DFT results

formula & symmetry & case & functional & remark & result \\
\hline
Ge₃Sn & Fm3̄m, No. 225 & - & LAK & - & density of states within about 0.2 eV of the Fermi level 0.586 states/eV per atom \\
HfWMn4 & F-43m & - & r2SCAN-L & - & density of states within about 0.2 eV of the Fermi level 1.599 states/eV per atom \\
MnPSr & P4/nmm, No. 129 & P = 4.5 GPa & hybrid DFT (HSE06) & doubtful: the cell isn't fully relaxed & density of states within about 0.2 eV of the Fermi level 0.391 states/eV per atom; spin polarisation near the Fermi level -38.39 %; largest spin moment on one atom 3.732 μB \\
FeInIr₂ & Fm3̄m, No. 225 & lattice parameters set to MgFeIr₂ values & PBEsol+SOC & - & density of states within about 0.2 eV of the Fermi level 0.843 states/eV per atom; largest spin moment on one atom 3.017 μB; largest orbital moment on one atom, in size 0.064 μB \\
Cu₂IrNi & C2/m, No. 12 & biaxial ε∥ = +2%, (100) plane & vdW-DF-cx & - & density of states within about 0.2 eV of the Fermi level 1.098 states/eV per atom; mean Fermi velocity 2.614 10⁵ m/s \\
AlCo₂Cu₂GaTi₂ & P4̄m2, No. 115 & - & v2-sregTM & - & density of states within about 0.2 eV of the Fermi level 0.906 states/eV per atom \\
Ge₂HfSi & Amm2, No. 38 & - & hybrid DFT (HSE06) & - & density of states within about 0.2 eV of the Fermi level 0.346 states/eV per atom \\
In₃S & Imm2, No. 44 & - & hybrid DFT (HSE06) & doubtful: it relaxed to a cell whose proportions differ from the given one's by over 8% & density of states within about 0.2 eV of the Fermi level 0.243 states/eV per atom; mean Fermi velocity 7.924 10⁵ m/s \\
Zr2TiSi2 & P4/mbm & - & OFR2 & - & density of states within about 0.2 eV of the Fermi level 0.981 states/eV per atom \\
Ge₄NbTa₂Ti₃ & Amm2, No. 38 & +2% equibiaxial strain in (001), other strain components zero & DFT-PBEsol & - & density of states within about 0.2 eV of the Fermi level 0.377 states/eV per atom; energy relative to the unstrained cell 13.82 meV/atom; mean in-plane stress, positive in tension 7.155 GPa \\
Cs2RbRhO6 & Fm-3m & - & DFT (r2SCAN) & - & density of states within about 0.2 eV of the Fermi level 1.245 states/eV per atom \\
kotulskite (PdTe) & P6₃/mmc, No. 194 & strained +3.38% in shear between [0001] and [11̄00] & HSE12 & - & density of states within about 0.2 eV of the Fermi level 0.332 states/eV per atom; mean Fermi velocity 7.830 10⁵ m/s \\
NiRhTi₄ & P4/mmm, No. 123 & biaxial ε∥ = -3%, (001) plane & WC & doubtful: the average over energy may be far from the value at the Fermi level itself, and can even change the other way & density of states within about 0.2 eV of the Fermi level 0.720 states/eV per atom \\
KSbSe₂ & P4/mbm, No. 127 & - & LAK & - & density of states within about 0.2 eV of the Fermi level 0.721 states/eV per atom \\
GaIr₂LaSi & I4mm, No. 107 & - & AM05 & - & density of states within about 0.2 eV of the Fermi level 0.429 states/eV per atom \\
ScInB2N4 & P4/mmm & - & hybrid DFT (HSE06) & - & density of states within about 0.2 eV of the Fermi level 0.118 states/eV per atom \\
In₂PSb & P4̄m2, No. 115 & P = 3 GPa & r2SCAN+SOC & - & density of states within about 0.2 eV of the Fermi level 0.357 states/eV per atom; mean Fermi velocity 10.44 10⁵ m/s \\
OSc₂Zn & R3̄m, No. 166 & - & DFT (LDA) & - & density of states within about 0.2 eV of the Fermi level 0.594 states/eV per atom; mean Fermi velocity 3.125 10⁵ m/s; shear modulus (Hill average) 64.19 GPa; Young's modulus (Hill average) 163.2 GPa; elastic constant C11 225.7 GPa; elastic constant C12 56.10 GPa \\
Fe4ZnGa3 & R-3m & -2.4% uniaxial strain along [1-100], other dimensions held & hybrid DFT (HSE06) & - & density of states within about 0.2 eV of the Fermi level 0.254 states/eV per atom; spin polarisation near the Fermi level -25.74 %; largest spin moment on one atom 2.640 μB \\
NbPtSe2Te2 & P-3m1 & - & LDA (VWN) & - & density of states within about 0.2 eV of the Fermi level 0.457 states/eV per atom \\
AlLa₂O₂ & I4/mmm, No. 139 & - & HSEsol+SOC & - & density of states within about 0.2 eV of the Fermi level 0.729 states/eV per atom \\
rhombohedral Bi & - & uniaxially strained by +0.75% along [112̄0] & hybrid DFT (HSE06) & doubtful: the k-mesh, or the interpolation on it, may be too coarse & density of states within about 0.2 eV of the Fermi level 0.046 states/eV per atom \\
C15 Ir₂U & - & - & DFT (r2SCAN) & - & density of states within about 0.2 eV of the Fermi level 1.301 states/eV per atom; spin polarisation near the Fermi level 28.79 %; largest spin moment on one atom 2.077 μB \\
orthorhombic IrSi & - & uniaxially strained by +1.5% along [010] & OFR2 & - & density of states within about 0.2 eV of the Fermi level 0.483 states/eV per atom; energy relative to the unstrained cell 1.004 meV/atom; uniaxial stress, positive in tension 1.269 GPa \\
CuMnS₂ & R3̄m, No. 166 & lattice parameters set to MnPdS₂ values & MVS & - & density of states within about 0.2 eV of the Fermi level 0.446 states/eV per atom; mean Fermi velocity 4.504 10⁵ m/s; spin polarisation near the Fermi level 17.07 %; largest spin moment on one atom 3.156 μB \\
K2Au & P6/mmm & on the lattice of K2Cu & hybrid DFT (HSE06) & - & density of states within about 0.2 eV of the Fermi level 0.334 states/eV per atom; mean Fermi velocity 7.617 10⁵ m/s; elastic constant C11 4.69 GPa; elastic constant C12 16.03 GPa; elastic constant C13 -1.16 GPa; elastic constant C33 20.12 GPa \\
Fe₃NiPd₂ & C2/m, No. 12 & P = 9 GPa & vdW-DF-C09 & - & density of states within about 0.2 eV of the Fermi level 0.671 states/eV per atom; spin polarisation near the Fermi level -59.09 %; largest spin moment on one atom 2.705 μB \\
Ag₃Co₂InRu₄ & Amm2, No. 38 & lattice parameters set to Co₂InAg₃Cu₄ values & hybrid DFT (HSE06) & - & density of states within about 0.2 eV of the Fermi level 0.387 states/eV per atom; spin polarisation near the Fermi level -23.00 %; largest spin moment on one atom 2.336 μB \\
CoIrNi & P3m1, No. 156 & - & DFT (r2SCAN) & - & density of states within about 0.2 eV of the Fermi level 0.930 states/eV per atom; mean Fermi velocity 3.661 10⁵ m/s; spin polarisation near the Fermi level -49.20 %; largest spin moment on one atom 2.041 μB \\
AlGeMo & I4mm, No. 107 & - & hybrid DFT (HSE06) & - & density of states within about 0.2 eV of the Fermi level 0.461 states/eV per atom; mean Fermi velocity 3.757 10⁵ m/s; shear modulus (Hill average) 103.3 GPa; Young's modulus (Hill average) 258.5 GPa; elastic constant C11 242.6 GPa; elastic constant C12 181.8 GPa \\
CoN & P6̄m2, No. 187 & - & DFT (r2SCAN) & - & density of states within about 0.2 eV of the Fermi level 0.685 states/eV per atom; mean Fermi velocity 3.365 10⁵ m/s; energy relative to the zinc blende structure 464.8 meV/atom \\
Al₃Ru₂ & I4/mmm, No. 139 & uniaxially strained by -0.75% along [100] & WC & doubtful: the average over energy may be far from the value at the Fermi level itself, and can even change the other way & density of states within about 0.2 eV of the Fermi level 0.267 states/eV per atom \\